Calculated properties

## ScRuAl5 (P4/mmm)
r2SCAN meta-GGA results
nearest neighbours (Ru–Al): 2.49 Å
nearest neighbours (Al–Al): 2.69 Å
nearest neighbours (Sc–Al): 2.91 Å

## Zr2CuAl3 (R-3m)
r2SCAN meta-GGA results
mean Bader basin volume (Zr): 16.9 Å³
mean Bader basin volume (Cu): 20.0 Å³
mean Bader basin volume (Al): 15.9 Å³

## Ti5CoZn4 (P4/mmm)
r2SCAN meta-GGA results
mean Bader charge (Ti): 1.12 e
mean Bader charge (Co): -1.34 e
mean Bader charge (Zn): -1.07 e

## AgBi2IrO8 (Cmmm)
r2SCAN meta-GGA results
elastic constant (C11): 285 GPa
elastic constant (C12): 11.9 GPa
elastic constant (C13): 131 GPa
elastic constant (C22): 241 GPa
elastic constant (C23): 61.8 GPa
elastic constant (C33): 286 GPa

## NaLaOsH6 (F-43m)
r2SCAN meta-GGA results
cohesive energy with spin-orbit coupling: 3.56 eV/atom

## TlNpBr5 (C2/c)
r2SCAN+rVV10 results
volume: 34 Å³ per atom

## KSi2O3N (P6322)
r2SCAN meta-GGA results
mean Bader charge (K): 0.85 e
mean Bader charge (Si): 3.31 e
mean Bader charge (O): -1.70 e
mean Bader charge (N): -2.36 e

## RbLiBr2 (Cmcm)
r2SCAN+rVV10 results
mean Bader basin volume (Rb): 28.6 Å³
mean Bader basin volume (Li): 3.8 Å³
mean Bader basin volume (Br): 45.1 Å³

## LaRu3Si2 (P6/mmm)
r2SCAN meta-GGA results
quadrupole coupling size (Ru): 83.2 MHz
highest NQR line (Ru): 22.7 MHz
field gradient Vzz (Si): -0.05 ×10²¹ V/m²
field gradient's asymmetry (Si): 0.00

## YCoRu (Imma)
r2SCAN meta-GGA results
plasma frequency: 3.73 eV
rms Fermi velocity: 4.00 ×10⁵ m/s
resistivity times mean free path: 15.2 ×10⁻¹⁶ Ω m²
lowest plasma frequency: 3.08 eV
highest plasma frequency: 4.18 eV
resistivity times mean free path along best axis: 12.4 ×10⁻¹⁶ Ω m²

## Ba2AuAl4Si3 (P-4m2)
r2SCAN meta-GGA results
mean Bader charge (Ba): 1.20 e
mean Bader charge (Au): -2.01 e
mean Bader charge (Al): 1.41 e
mean Bader charge (Si): -2.00 e

## Tutton salt Rb2Zn(SO4)2·6H2O
r2SCAN shifted to the HSE06 gap results
refractive index at 589 nm (nearly perpendicular to the bc plane): 1.51
refractive index at 589 nm (along b): 1.51
refractive index at 589 nm (at 6° from c): 1.52
experimental value: refractive index = 1.4884 (monoclinic, single crystal, at 589 nm, middle principal value)